Computed values

Compound; Case; Functional; Remark; log10 of the rate constant (s⁻¹) for reaction from the adsorbed state at 100 °C; log10 of the rate constant (s⁻¹) for reaction from the adsorbed state at 200 °C; log10 of the rate constant (s⁻¹) for reaction from the adsorbed state at 300 °C; log10 of the rate constant (s⁻¹) for reaction from the adsorbed state at 400 °C
α-cristobalite SiO2(101) with 4.9 single silanols per nm²; reaction O-H* + SiCl4 + pyridine → O-SiCl3* + pyridine·HCl (first ligand exchange), 1.63 nm² cell; transition-state theory on HSE06-D3(BJ)//r²SCAN+rVV10; r2SCAN+rVV10 missed its lab check on barriers; 3.2; 5.0; 6.1; 7.0